Relaxed structures from a DFT study of interstitial H near the interface of amorphous SiO2 on monolayer MoS2

They can include metastable forms and reference structures, such as a clean host or a free molecule. Learned potentials proposed many of the starting structures, and made any amorphous part.

A periodic cell (H9Mo16O86S32Si41, charge -1), relaxed in HSE06+D3(BJ):
184
Lattice="12.6898 0 0 0 10.9897 0 0 0 22.2049" pbc="T T T"
S 2.468 2.744 1.611
S 5.643 2.739 1.613
S 8.817 2.732 1.606
S 11.987 2.739 1.604
S 0.884 5.493 1.61
S 4.053 5.485 1.614
S 7.228 5.48 1.61
S 10.404 5.489 1.606
S 2.471 8.237 1.638
S 5.642 8.237 1.613
S 8.82 8.242 1.609
S 11.976 8.229 1.617
S 0.882 10.981 1.616
S 4.053 10.984 1.616
S 7.225 10.981 1.613
S 10.4 10.972 1.608
Mo 0.884 1.826 3.145
Mo 4.056 1.828 3.147
Mo 7.232 1.823 3.148
Mo 10.402 1.818 3.142
Mo 5.641 4.569 3.148
Mo 8.822 4.565 3.14
Mo 11.986 4.575 3.139
Mo 7.239 7.318 3.137
Mo 8.811 10.059 3.148
Mo 11.985 10.059 3.148
Mo 2.467 4.574 3.151
Mo 0.874 7.317 3.155
Mo 4.06 7.312 3.151
Mo 10.395 7.317 3.15
Mo 2.469 10.075 3.159
Mo 5.64 10.071 3.152
S 4.055 0.006 4.688
S 2.467 2.741 4.687
S 5.644 2.739 4.687
S 8.822 2.737 4.684
S 11.987 2.748 4.662
S 0.875 5.485 4.69
S 4.056 5.483 4.689
S 7.238 5.485 4.678
S 10.397 5.482 4.679
S 2.467 8.234 4.689
S 5.656 8.225 4.67
S 8.81 8.229 4.687
S 11.977 8.231 4.693
S 0.877 10.988 4.69
S 7.229 10.984 4.688
S 10.394 10.97 4.673
H 4.867 8.591 6.938
O 10.888 1.492 7.191
H 11.024 0.561 7.386
O 4.571 9.36 7.428
H 12.494 10.021 7.596
O 10.923 4.04 7.686
O 10.999 6.697 7.67
H 10.417 7.575 7.688
O 9.653 8.774 7.676
H 11.838 9.662 7.655
O 0.547 2.702 7.868
O 7.16 9.772 7.95
Si 11.597 2.641 8.066
Si 5.65 10.04 8.424
O 5.206 0.61 8.529
Si 10.793 5.417 8.565
Si 8.439 8.964 8.627
O 3.044 2.136 8.783
Si 1.494 2.357 9.145
O 7.823 7.558 9.229
O 9.316 5.353 9.265
Si 4.5 1.754 9.404
O 5.47 3.034 9.414
O 6.609 5.295 9.483
O 11.386 2.314 9.664
O 11.977 5.254 9.69
O 0.896 0.955 9.76
Si 7.986 6.089 9.812
O 5.531 9.429 9.915
O 8.758 9.814 9.994
Si 5.512 4.409 10.248
O 4.024 5.024 10.228
O 1.284 3.532 10.257
O 1.673 6.104 10.395
O 11.189 10.788 10.409
Si 12.118 1.111 10.457
Si 0.558 4.944 10.6
O 3.844 7.543 10.618
O 4.336 1.382 10.972
Si 3.165 6.148 10.985
Si 4.56 8.891 11.05
Si 9.663 10.665 10.958
O 9.062 1.19 11.096
O 8.046 5.987 11.442
O 3.397 9.978 11.354
O 5.816 4.262 11.843
O 12.44 1.476 12.007
O 10.511 5.933 11.986
Si 3.711 0.4 12.076
O 9.133 3.599 12.199
O 0.177 5.021 12.2
O 6.975 2.08 12.438
Si 8.595 2.083 12.354
Si 9.112 5.223 12.359
O 5.468 8.685 12.383
O 0.697 10.048 12.5
O 9.674 10.027 12.466
O 2.361 1.073 12.642
O 3.131 5.945 12.606
O 12.443 7.603 12.74
Si 0.826 0.637 12.864
Si 11.852 6.103 12.853
Si 6.046 3.242 13.053
O 4.778 0.054 13.252
Si 0.644 8.739 13.434
Si 5.77 9.792 13.525
O 7.293 10.28 13.55
O 9.079 1.262 13.687
O 4.66 2.72 13.712
O 2.148 8.163 13.662
Si 8.857 10.633 13.729
O 8.873 5.522 13.924
Si 2.755 6.696 13.981
O 6.846 3.892 14.316
O 0.455 0.847 14.415
O 11.418 5.919 14.413
O 1.607 5.931 14.858
O 4.11 6.821 14.874
O 0.046 9.25 14.867
Si 9.925 5.976 15.048
O 5.465 9.117 14.953
O 9.39 10.01 15.109
Si 4.077 2.791 15.219
O 2.822 3.767 15.226
O 9.367 7.414 15.521
Si 0.284 10.7 15.547
O 3.603 1.347 15.751
Si 4.785 7.942 15.813
Si 6.768 3.65 15.91
Si 1.803 4.761 15.959
O 5.202 3.388 16.233
Si 9.271 8.856 16.222
O 9.943 4.958 16.304
O 7.608 2.328 16.361
O 0.513 3.885 16.445
O 1.645 10.662 16.408
O 11.78 0.192 16.477
O 3.638 8.621 16.73
O 7.381 4.878 16.779
O 5.921 7.368 16.837
Si 2.679 0.783 16.945
O 7.872 9.086 17.04
O 10.532 8.898 17.217
O 2.429 5.398 17.317
O 9.611 1.083 17.536
Si 8.856 4.865 17.497
O 1.88 1.983 17.665
Si 11.162 0.799 17.824
Si 8.363 2.057 17.778
Si 0.616 2.994 17.82
Si 6.678 8.366 17.889
O 3.623 0.02 18.005
Si 3.851 9.411 18.126
O 11.973 2.161 18.177
O 8.949 3.476 18.313
O 9.165 6.081 18.485
O 5.453 9.284 18.488
H 6.775 0.746 18.698
O 12.67 8.502 18.735
Si 11.148 9.06 18.698
O 7.345 1.49 18.895
Si 2.102 5.212 18.906
O 0.987 4.022 19.014
O 11.24 10.664 18.997
O 2.731 8.828 19.131
O 7.408 7.768 19.199
H 3.96 4.103 19.472
O 1.511 6.556 19.535
Si 8.875 7.192 19.622
Si 1.317 8.155 19.602
O 3.449 4.87 19.729
O 10.095 8.272 19.657
O 8.82 6.573 21.101
O 0.974 8.674 21.083
H 8.038 6.122 21.422
H 1.627 8.564 21.782

A periodic cell (H8Mo16O86S32Si41), relaxed in r2SCAN+rVV10:
183
Lattice="12.6898 0 0 0 10.9897 0 0 0 22.2049" pbc="T T T"
S 2.464 2.672 1.504
S 5.64 2.666 1.505
S 8.812 2.663 1.501
S 11.985 2.67 1.504
S 0.879 5.419 1.511
S 4.05 5.412 1.513
S 7.222 5.408 1.513
S 10.403 5.415 1.51
S 11.975 8.149 1.517
S 2.475 8.156 1.543
S 5.639 8.159 1.514
S 8.814 8.168 1.517
S 0.882 10.906 1.509
S 4.049 10.907 1.507
S 7.22 10.904 1.508
S 10.394 10.898 1.506
Mo 0.883 1.748 3.061
Mo 7.226 1.749 3.062
Mo 10.397 1.749 3.055
Mo 4.052 1.753 3.057
Mo 2.464 4.498 3.069
Mo 5.636 4.493 3.067
Mo 8.817 4.493 3.061
Mo 11.984 4.503 3.066
Mo 0.874 7.242 3.079
Mo 4.059 7.236 3.076
Mo 7.232 7.243 3.064
Mo 10.394 7.243 3.074
Mo 2.467 10 3.075
Mo 5.635 9.996 3.069
Mo 8.801 9.988 3.07
Mo 11.988 9.984 3.062
S 2.467 2.663 4.621
S 5.638 2.662 4.62
S 8.813 2.663 4.619
S 11.989 2.67 4.604
S 0.877 5.41 4.632
S 4.053 5.404 4.63
S 7.23 5.407 4.619
S 10.393 5.408 4.622
S 2.468 8.162 4.632
S 5.648 8.155 4.616
S 8.805 8.156 4.63
S 11.979 8.161 4.633
S 0.876 10.911 4.627
S 4.05 10.925 4.619
S 7.218 10.912 4.626
S 10.395 10.895 4.601
H 10.981 1.176 6.432
H 4.882 8.676 6.916
O 4.656 9.505 7.349
O 11.025 1.233 7.393
O 11.06 6.542 7.642
O 10.941 3.927 7.682
H 10.25 9.852 7.734
H 10.639 7.409 7.762
O 0.599 2.676 7.918
O 9.757 9.03 7.852
O 7.226 9.859 8.041
Si 11.656 2.547 8.102
Si 5.67 10.079 8.467
Si 10.813 5.275 8.595
O 5.271 0.638 8.68
Si 8.425 9.068 8.796
O 3.087 2.126 8.856
O 8.025 7.537 9.093
Si 1.533 2.32 9.211
O 9.321 5.269 9.247
O 5.5 3.113 9.434
Si 4.55 1.817 9.502
O 6.597 5.403 9.481
O 11.401 2.265 9.694
O 11.974 5.15 9.727
O 0.924 0.911 9.806
Si 8.03 6.085 9.788
O 5.544 9.294 9.871
O 8.746 9.785 10.199
O 1.304 3.482 10.337
Si 5.522 4.49 10.274
O 4.031 5.097 10.253
O 1.638 6.072 10.437
O 11.197 10.741 10.448
Si 12.142 1.066 10.497
Si 0.558 4.886 10.671
O 3.721 7.616 10.694
Si 3.128 6.174 11.039
O 4.404 1.52 11.088
Si 4.541 8.924 11.067
Si 9.708 10.689 11.099
O 9.11 1.214 11.163
O 3.466 10.11 11.305
O 8.095 6.065 11.409
O 5.857 4.342 11.862
O 12.434 1.462 12.043
O 10.542 5.983 11.99
Si 3.748 0.484 12.136
O 9.131 3.656 12.195
O 0.163 4.986 12.262
O 6.971 2.12 12.415
Si 8.596 2.138 12.393
Si 9.132 5.283 12.362
O 5.461 8.726 12.392
O 0.742 10.065 12.527
O 9.753 10.094 12.611
O 2.371 1.127 12.675
O 3.118 5.943 12.654
O 12.523 7.601 12.752
Si 0.845 0.654 12.911
Si 11.874 6.126 12.892
Si 6.048 3.281 13.059
O 4.778 0.074 13.326
Si 0.691 8.756 13.47
O 7.308 10.322 13.536
Si 5.786 9.809 13.56
O 4.648 2.764 13.701
O 2.211 8.208 13.697
O 9.051 1.343 13.753
Si 8.852 10.709 13.827
O 8.855 5.598 13.914
Si 2.774 6.721 14.032
O 6.867 3.891 14.331
O 11.401 5.982 14.441
O 0.47 0.859 14.46
O 1.593 5.993 14.901
O 4.136 6.821 14.92
O 0.059 9.258 14.895
O 5.537 9.094 14.978
Si 9.898 6.039 15.062
Si 4.053 2.824 15.214
O 2.81 3.821 15.223
O 9.335 10.101 15.226
O 9.327 7.478 15.53
Si 0.277 10.71 15.594
O 3.556 1.375 15.724
Si 6.76 3.658 15.932
Si 4.812 7.951 15.857
Si 1.796 4.804 15.99
O 5.187 3.398 16.234
O 9.912 4.992 16.293
Si 9.238 8.895 16.292
O 7.603 2.342 16.401
O 11.75 0.2 16.5
O 0.501 3.928 16.471
O 1.626 10.681 16.479
O 3.658 8.675 16.733
O 7.356 4.902 16.792
O 5.918 7.377 16.916
Si 2.673 0.823 16.961
O 7.854 9.112 17.133
O 2.439 5.427 17.349
O 10.519 8.907 17.259
Si 8.837 4.908 17.499
O 9.601 1.108 17.6
O 1.89 2.037 17.683
Si 8.359 2.098 17.828
Si 0.61 3.033 17.847
Si 11.158 0.818 17.861
O 3.65 0.076 18.007
Si 6.66 8.381 17.977
Si 3.849 9.461 18.141
O 11.975 2.182 18.2
O 8.951 3.529 18.336
O 9.149 6.159 18.446
O 5.436 9.309 18.556
O 12.658 8.495 18.732
Si 11.143 9.076 18.738
H 6.766 0.811 18.773
Si 2.107 5.238 18.943
O 7.337 1.56 18.958
O 0.972 4.063 19.044
O 11.253 10.681 19.036
O 2.711 8.884 19.13
O 7.389 7.787 19.295
H 3.959 4.108 19.492
O 1.538 6.59 19.583
Si 8.877 7.209 19.648
Si 1.31 8.188 19.604
O 10.09 8.298 19.713
O 3.45 4.873 19.769
O 8.859 6.504 21.095
O 0.943 8.742 21.073
H 8.088 5.991 21.357
H 1.625 8.68 21.754

A periodic cell (H17Mo32O172S64Si82, charge +1), relaxed in HSE06+D3(BJ):
367
Lattice="12.6898 10.9897 0 -12.6898 10.9897 0 0 0 22.2049" pbc="T T T"
S -0.979 2.763 1.61
S 2.191 2.77 1.64
S -5.737 5.506 1.598
S -2.559 5.51 1.606
S 0.613 5.515 1.624
S 3.767 5.501 1.629
S -7.327 8.263 1.611
S -4.148 8.267 1.603
S -0.983 8.255 1.611
S 2.198 8.253 1.647
S 5.355 8.251 1.607
S 8.534 8.261 1.597
S -12.085 11.007 1.617
S -8.917 11.018 1.627
S -5.749 11.009 1.613
S -2.571 11.001 1.599
S 0.601 11.004 1.602
S 3.768 11.005 1.597
S 6.94 11.004 1.595
S 10.12 11 1.598
S -7.336 13.748 1.629
S -4.161 13.746 1.604
S 8.538 13.747 1.597
S -0.984 13.753 1.588
S 2.188 13.76 1.592
S 5.364 13.754 1.594
S -5.749 16.486 1.609
S -2.569 16.497 1.598
S 0.608 16.509 1.596
S 3.776 16.501 1.602
S -0.987 19.245 1.603
S 2.203 19.252 1.644
Mo -4.151 4.588 3.135
Mo -0.983 4.601 3.146
Mo -5.729 7.339 3.132
Mo -2.572 7.343 3.143
Mo 6.956 7.337 3.132
Mo -4.159 10.088 3.142
Mo -0.985 10.092 3.142
Mo 2.188 10.102 3.149
Mo 5.355 10.095 3.136
Mo 8.524 10.084 3.132
Mo -2.568 12.836 3.134
Mo 0.605 12.841 3.129
Mo 3.775 12.842 3.127
Mo 6.947 12.835 3.133
Mo 10.116 12.831 3.14
Mo -4.152 15.577 3.139
Mo -0.982 15.59 3.125
Mo 2.19 15.586 3.138
Mo 5.362 15.582 3.135
Mo -2.575 18.329 3.134
Mo 0.598 18.33 3.145
Mo 3.783 18.321 3.15
Mo -0.988 21.075 3.143
Mo 0.598 1.843 3.155
Mo 2.185 4.6 3.178
Mo 0.597 7.345 3.161
Mo 3.779 7.332 3.16
Mo -10.5 10.098 3.163
Mo -7.33 10.095 3.155
Mo -8.915 12.838 3.176
Mo -5.74 12.836 3.155
Mo -7.331 15.58 3.161
S -0.975 13.768 4.644
S -0.989 2.774 4.663
S 2.169 2.76 4.716
S -5.736 5.505 4.669
S -2.58 5.509 4.673
S 0.587 5.519 4.704
S 3.782 5.511 4.706
S -7.311 8.241 4.664
S -4.158 8.255 4.677
S -0.993 8.267 4.685
S 2.191 8.27 4.692
S 5.379 8.253 4.659
S 8.53 8.253 4.671
S -12.099 10.999 4.692
S -8.914 11.007 4.698
S -5.737 11.004 4.689
S -2.578 11.004 4.665
S 0.599 11.02 4.68
S 3.774 11.025 4.671
S 6.942 11.007 4.671
S 10.1 10.991 4.659
S 8.531 13.747 4.675
S -7.317 13.752 4.704
S -4.142 13.75 4.683
S 2.191 13.752 4.669
S 5.36 13.751 4.671
S -5.729 16.5 4.68
S -2.568 16.496 4.667
S 0.597 16.496 4.677
S 3.779 16.488 4.68
S -0.992 19.241 4.677
S 2.19 19.24 4.687
H -7.863 8.823 6.81
H 4.84 8.825 6.798
H 1.058 2.658 6.96
H -0.867 6.673 7.146
O -1.588 12.357 7.139
O 11.072 12.272 7.163
H -0.861 17.681 7.205
O -8.105 9.553 7.387
O 4.585 9.561 7.361
H 10.774 11.416 7.489
H -1.886 11.53 7.522
O -1.702 3.931 7.663
O -1.639 6.611 7.713
H -2.464 8.328 7.659
O -2.995 9.134 7.724
O -1.704 14.953 7.676
H -2.468 19.326 7.694
O 9.7 9.153 7.755
O -1.64 17.633 7.763
O 0.647 2.628 7.851
O 0.631 13.703 7.898
Si -1.125 2.502 8.045
O -5.499 9.822 7.985
O 7.181 9.837 7.979
Si -0.998 13.549 8.045
Si 5.646 10.096 8.444
Si -7.026 10.079 8.456
Si -1.845 5.272 8.607
Si -1.836 16.26 8.627
Si -4.263 9.07 8.72
Si 8.408 9.085 8.726
O -7.366 11.644 8.694
O 5.302 11.651 8.694
O -9.56 13.113 8.828
O 3.104 13.126 8.847
O -4.646 7.549 9.111
O 8.034 7.572 9.139
O -3.33 5.3 9.204
Si 1.55 13.317 9.187
O -3.331 16.316 9.226
Si 1.62 2.273 9.276
O -7.167 14.129 9.441
O 5.509 14.118 9.441
O -6.037 5.382 9.481
Si -8.076 12.817 9.507
Si 4.562 12.822 9.502
O -6.041 16.394 9.496
O -1.207 2.246 9.624
O -1.283 13.233 9.626
O 0.936 0.881 9.733
O -0.663 5.139 9.695
O 0.928 11.902 9.749
O -0.671 16.147 9.738
Si -4.631 6.101 9.786
O 5.53 9.302 9.841
Si -4.624 17.105 9.804
O -7.146 9.309 9.864
O -3.946 9.835 10.1
O 8.719 9.877 10.097
O 1.288 3.468 10.28
O 4.082 5.126 10.258
O 1.316 14.458 10.332
Si -7.121 15.502 10.292
Si 5.559 15.489 10.281
O 4.09 16.135 10.253
O 1.69 6.043 10.402
O -1.495 10.753 10.411
O 11.188 10.75 10.401
O 1.68 17.045 10.423
Si -0.525 1.028 10.476
Si -0.536 12.054 10.453
Si 0.593 4.901 10.671
O 3.722 7.64 10.71
Si 0.602 15.868 10.682
O 3.714 18.638 10.707
Si 3.168 6.19 11.043
Si -2.995 10.701 11.038
Si 9.681 10.71 11.043
Si 3.161 17.181 11.04
Si -8.135 8.943 11.065
Si 4.554 8.95 11.055
O -3.58 12.219 11.128
O 9.157 12.249 11.131
O -8.305 12.539 11.076
O 4.401 12.527 11.083
O -9.203 10.137 11.296
O 3.479 10.128 11.297
O -4.533 6.052 11.398
O -4.544 17.048 11.419
O -6.806 15.344 11.876
O 5.89 15.342 11.865
O -0.199 1.456 11.987
O -2.098 5.969 11.978
O -0.234 12.446 11.992
O -2.106 16.955 11.993
Si -8.92 11.488 12.137
Si 3.754 11.489 12.129
O -3.495 3.66 12.2
O 0.196 4.986 12.244
O -3.519 14.643 12.194
O 0.206 15.985 12.264
Si -3.509 5.283 12.369
O -7.21 8.756 12.381
O 5.493 8.762 12.363
O -5.686 13.137 12.424
Si -4.065 13.129 12.377
O 7.02 13.141 12.416
Si 8.637 13.141 12.386
Si -3.513 16.263 12.376
O -2.974 10.079 12.537
O 0.764 10.06 12.508
O 9.712 10.087 12.536
O 0.766 21.051 12.514
O 3.118 5.941 12.645
O 3.139 16.94 12.648
O -0.136 7.598 12.736
O -10.306 12.121 12.665
O 2.375 12.116 12.671
O -0.156 18.598 12.743
Si -0.781 6.131 12.893
Si -11.822 11.633 12.905
Si 0.849 11.642 12.883
Si -0.781 17.115 12.895
Si -6.599 14.296 13.082
Si 6.093 14.294 13.07
O -7.888 11.088 13.312
O 4.788 11.082 13.31
Si 0.714 8.76 13.458
Si 5.791 9.831 13.549
Si 0.708 19.742 13.464
Si -6.893 9.826 13.559
O -5.374 10.33 13.553
O 7.311 10.344 13.551
O 2.221 8.195 13.69
O -3.601 12.314 13.716
O 9.099 12.317 13.719
O -7.994 13.777 13.724
O 4.703 13.774 13.717
O 2.217 19.186 13.691
Si -3.819 10.696 13.788
Si 8.864 10.699 13.793
O -3.78 5.608 13.913
O -3.779 16.577 13.925
Si 2.79 6.716 14.03
Si 2.794 17.706 14.029
O -5.782 14.91 14.344
O 6.914 14.909 14.331
O 0.442 0.867 14.427
O -1.249 5.982 14.433
O 0.434 11.851 14.416
O -1.247 16.976 14.441
O 1.626 5.975 14.901
O 4.159 6.821 14.893
O 0.083 9.264 14.873
O 1.63 16.969 14.903
O 4.159 17.819 14.9
O 0.082 20.261 14.876
O -7.18 9.118 14.965
O 5.516 9.107 14.95
Si -2.747 6.051 15.069
Si -2.744 17.033 15.073
O 2.852 3.82 15.24
O -3.304 10.084 15.17
O 9.387 10.08 15.167
Si -8.577 13.839 15.241
Si 4.114 13.838 15.231
O 2.857 14.812 15.233
O -3.315 7.486 15.522
O -3.316 18.47 15.524
Si -12.376 10.717 15.575
Si 0.313 10.717 15.563
Si -7.867 7.955 15.845
Si 4.826 7.951 15.835
O -9.045 12.389 15.759
O 3.647 12.39 15.753
Si -5.878 14.674 15.946
Si 6.812 14.675 15.933
Si 1.833 4.798 16.001
Si 1.836 15.786 15.996
O -7.451 14.435 16.247
O 5.242 14.434 16.236
O -2.724 5.02 16.307
Si -3.423 8.91 16.266
Si 9.266 8.904 16.265
O -2.72 16.008 16.317
O -10.987 10.696 16.382
O 1.702 10.696 16.373
O -5.052 13.347 16.398
O 7.642 13.35 16.388
O 0.545 3.917 16.478
O -0.864 11.177 16.519
O 11.824 11.185 16.522
O 0.549 14.905 16.472
O -9.021 8.645 16.741
O 3.672 8.642 16.729
O -5.269 4.917 16.797
O -5.268 15.904 16.809
O -6.739 7.387 16.874
O 5.952 7.383 16.866
Si -9.967 11.808 16.95
Si 2.722 11.806 16.94
O -4.824 9.131 17.074
O 7.866 9.129 17.07
O -2.168 8.93 17.259
O -2.168 19.923 17.257
O 2.467 5.429 17.354
O 2.471 16.414 17.352
Si -3.796 4.909 17.515
O -3.035 12.103 17.548
O 9.652 12.107 17.549
Si -3.791 15.895 17.523
O 1.911 2.006 17.672
O 1.914 12.994 17.668
Si -4.277 13.081 17.808
Si 8.409 13.086 17.802
Si 0.654 14.006 17.845
Si 0.652 3.019 17.851
Si -6 8.392 17.933
Si 6.688 8.389 17.926
Si -1.489 11.81 17.855
Si 11.197 11.814 17.861
O -9.032 11.035 18.007
O 3.658 11.032 17.996
Si -8.826 9.434 18.143
Si 3.864 9.432 18.131
O -0.678 2.183 18.206
O -0.676 13.17 18.199
O -3.684 3.518 18.32
O -3.681 14.502 18.326
O -3.49 6.125 18.502
O -7.233 9.293 18.532
O 5.455 9.289 18.524
O -3.486 17.109 18.512
O -0.012 8.517 18.716
Si -1.528 9.088 18.731
H 6.819 11.796 18.744
O -0.013 19.511 18.715
Si -1.53 20.079 18.73
H -5.856 11.782 18.758
Si 2.131 5.244 18.945
O -5.282 12.526 18.942
O 7.401 12.533 18.933
Si 2.131 16.231 18.941
O 1.031 4.041 19.046
O -1.427 10.69 19.035
O 11.26 10.691 19.036
O 1.03 15.028 19.042
O -9.962 8.862 19.134
O 2.729 8.857 19.122
O -5.255 7.8 19.234
O 7.433 7.796 19.228
H 4.008 4.169 19.513
H 3.999 15.151 19.526
O 1.52 6.584 19.565
Si 1.317 8.184 19.595
O 1.518 17.574 19.556
Si 1.315 19.172 19.596
Si -3.787 7.223 19.65
O -2.568 8.301 19.707
Si -3.789 18.213 19.651
O -2.571 19.292 19.706
O 3.477 4.919 19.778
O 3.474 15.909 19.78
O -3.868 6.584 21.124
O 0.945 8.728 21.062
O -3.875 17.583 21.128
O 0.938 19.709 21.065
H -4.658 6.104 21.373
H -4.661 17.094 21.373
H 1.583 8.614 21.773
H 1.576 19.596 21.775
